Simulation summary

HSE06 predicts that H at an interstitial site complexed with Si replacing Hf in hafnium(IV) oxide (HfO2) in #29 (charge 0, spin 1/2, about C1 symmetry, nucleus: Si with 3 O at 1.64 to 1.66 Å and 1 H at 1.88 Å, part of the defect and with the most spin) (remark: this charge is never the stable one; the electron may be partly the host's own) has an integrated spin magnetization in the atom's Voronoi volume of 0.393 electrons, a PAW-sphere s spin population of the atom of 0.121 electrons, a p contribution to the site's PAW-sphere spin magnetisation of 0.160 electrons and a d-projected spin magnetization within the atom's PAW sphere of 0.018 electrons. DD-RSH-CAM predicts that Pd replacing Ti in rutile titanium(IV) oxide (remark: a charge may not be stable) has a classical activation energy for non-radiative electron capture by a centre of charge 0 of 0.20 eV. r2SCAN gives the recoil ejection of H from the surface of Si(110):H (1 H per top Si) + 1.6 HCl/nm² (T = 0 K, cell area A = 1.25 nm², outward recoil ⊥ surface, H bound to 1 surface Si, height −1.12 Å relative to the topmost atom) a H–Si distance (bond to the surface, before recoil) of 1.48 Å and a pre-kick Bader charge of the kicked H of -0.61 e. HISS + transition-state theory with a kT/h prefactor gives a near-interface O vacancy at SiO2 on fully relaxed Si0.25Ge0.75(001) (0.1 Å into the Si0.25Ge0.75 from interface 1, total charge +1, reaction: Si-H-Si → Si-Si + H on a nearby anion) (remark: one path at one site in one model; not checked against measurements) a log10(kf/s⁻¹) with zero-point energy correction at 125 °C of -13.5 and a log10(kf/s⁻¹) with zero-point energy correction at 400 °C of -2.5. LAK on r²SCAN geometries gives an O atom (bonded to 2 In and 2 Ga; 2.71 Å from the defect) at an O vacancy (charge 0; the missing O was bonded to 2 In, 1 Ga and 1 Zn; nearest metals Zn at 1.5 Å, Ga at 1.7 Å, In at 2.2 Å, In at 2.7 Å and In at 3.2 Å) in a-In–Ga–Zn–O with cation ratio In:Ga:Zn = 3:2:1 (remark: such values missed their lab check; a learned potential made the glass) a nuclear quadrupole coupling constant C_Q of ¹⁷O of -1.84 MHz. PBEsol on HSE06 geometries gives H at an interstitial site complexed with La replacing Zr in monoclinic zirconium(IV) oxide (charge -1, spin 1/2, about C1 symmetry, nucleus: Zr with 7 O at 2.04 to 2.26 Å, 3.34 Å from the atom with the most spin) (remark: not checked against measurements; this charge is never the stable one) a ⁹¹Zr quadrupole coupling constant CQ of -24.9 MHz. HSE06 on r²SCAN geometries predicts that a Ga atom (bonded to 4 O at 1.83 to 1.94 Å) in amorphous In-Ga-Zn oxide (In:Ga:Zn = 1:4:1) (defect-free, quenched sample 8) (remark: such values missed their lab check; a learned potential made the glass) has a ⁷¹Ga quadrupolar coupling constant C_Q of 13.4 MHz. r²SCAN+rVV10 gives K replacing Mo in rhombohedral moly disulfide a potassium Bader net charge at a total defect charge of 0 of 0.68 e, a potassium Bader net charge at a total defect charge of -2 of 0.64 e and a potassium Bader net charge at a total defect charge of -3 of 0.62 e.